First-principles data

Q: What does r²SCAN give for Ti<sub>2</sub>PdZn<sub>3</sub> (#65)?
A: The mean atoms-in-molecules (AIM) basin volume for Ti is 11.9 Å3, the mean atoms-in-molecules (AIM) basin volume for Pd is 18.2 Å3 and the mean atoms-in-molecules (AIM) basin volume for Zn is 15.8 Å3.

Q: What does r²SCAN give for SrLa2MgRu (P4/mmm)?
A: The 5d orbital population per La atom (occupied states) is 2.4, the centroid of the occupied La 5d PDOS (E<sub>F</sub> = 0) is -1.58 eV, the 4f orbital population per La atom (occupied states) is 0.2, the centroid of the occupied La 4f PDOS (E<sub>F</sub> = 0) is -1.41 eV, the 4d orbital population per Ru atom (occupied states) is 7.5 and the centroid of the occupied Ru 4d PDOS (E<sub>F</sub> = 0) is -2.14 eV.